{"compound": "Y4Ir4Ga", "space_group": "C2/m", "method": "BEEF-vdW", "mean density of states in a window of roughly ±0.4 eV centred on EF [states/eV per atom]": 0.588}
{"compound": "CaIrO4", "space_group": "P21/c", "system": "Os substituting for Ir, 1 in 4", "method": "DFT (PBEsol)", "remark": "doubtful: two programs disagree under PBEsol", "energy of substitution [eV]": -1.75}
{"compound": "Ti₃VC₂N₂", "space_group": "Cm, monoclinic", "method": "r2SCAN meta-GGA", "mean density of states in a window of roughly ±0.4 eV centred on EF [states/eV per atom]": 0.407}
{"compound": "Ba₂ZrGeO₆", "space_group": "Fm3̄m, cubic", "system": "substitutional Ga impurity at the Ge site, 1 in every 4 substituted", "method": "r2SCAN meta-GGA", "remark": "doubtful", "total magnetic moment per cell [μB]": 0.329, "maximum local spin moment [μB]": 0.030}
{"compound": "MgSbSe₂I(1 0 0) surface", "space_group": "C2/m, monoclinic", "system": "d_slab = 6.6 Å", "method": "HSE06 hybrid DFT", "computed bandgap [eV]": 1.58}
{"compound": "TiSnTaS₆", "space_group": "Cm, monoclinic", "method": "rVV10", "mean density of states in a window of roughly ±0.2 eV centred on EF [states/eV per atom]": 0.309, "Hill shear modulus [GPa]": 23.89, "Young's modulus (Voigt–Reuss–Hill average) [GPa]": 59.40, "Voigt-Reuss-Hill Poisson ratio ν_VRH": 0.243}
{"compound": "VRuRhZn", "space_group": "F4̄3m, cubic", "method": "optB86b-vdW", "mean density of states in a window of roughly ±0.4 eV centred on EF [states/eV per atom]": 0.537}
{"compound": "orthorhombic perovskite scandium aluminate", "system": "substitutional Ta impurity at the Al site, 1 in every 8 substituted", "method": "DFT (PBEsol)", "total magnetic moment per cell [μB]": 2}
{"compound": "B8 magnesium telluride", "system": "substitutional Si impurity at the Mg site, 12.5% Si substitution", "method": "r2SCAN meta-GGA", "computed largest gap near EF [eV]": 1.394, "computed energy separation between the highest filled and lowest empty states [eV]": 1.394, "experiment": "undoped MgTe (zincblende, F-43m): band gap 3.4 eV (direct, low temperature)"}
{"compound": "Rh₃CuZn₂", "space_group": "Cmmm, orthorhombic", "method": "DFT (PBEsol)", "mean density of states in a window of roughly ±0.4 eV centred on EF [states/eV per atom]": 1.151, "Hill shear modulus [GPa]": 72.34, "Young's modulus (Voigt–Reuss–Hill average) [GPa]": 194.4, "Voigt-Reuss-Hill Poisson ratio ν_VRH": 0.344, "speed of sound (longitudinal, polycrystalline) [km s⁻¹]": 5.313, "polycrystalline transverse sound velocity [km s⁻¹]": 2.594}
{"compound": "ZrMoO₅", "space_group": "C2/c, monoclinic", "system": "substitutional H impurity at the O site (site 2 of 3), 1 in every 20 substituted", "method": "DD-r2SCANH", "remark": "doubtful", "computed largest gap near EF [eV]": 3.262}
{"compound": "MnSb₄Se₇", "space_group": "C2/m, monoclinic", "system": "neutral Cu at an interstitial site, 36 atoms per supercell, pure elements as reference", "method": "HSE06 hybrid DFT", "remark": "not the ground state; doubtful: it includes the strain energy of another functional's geometry", "E_form [eV]": 0.60}
{"compound": "Pd₂AuZn(1 1 0) surface", "space_group": "Fm3̄m, cubic", "system": "d_slab = 11.0 Å", "method": "vdW-DF3-opt1", "mean density of states in a window of roughly ±0.2 eV centred on EF [states/eV per atom]": 0.268}
{"compound": "Ta₃WB₄", "space_group": "Cm, monoclinic", "method": "DFT (PBEsol)", "cell volume per atom [Å3/atom]": 10.9}
{"compound": "copper germanium sulfide", "space_group": "Cmc2₁, orthorhombic", "method": "DFT-LDA", "remark": "doubtful", "orientationally averaged effective hole mass (harmonic average) [m₀]": 0.855}
{"compound": "CsRbO", "space_group": "R3m, rhombohedral", "method": "DFT (PBEsol)", "Hill shear modulus [GPa]": 3.35, "Young's modulus (Voigt–Reuss–Hill average) [GPa]": 8.38, "elastic stiffness c11 [GPa]": 23.34, "elastic stiffness c12 [GPa]": 6.16, "elastic stiffness c13 [GPa]": 2.27}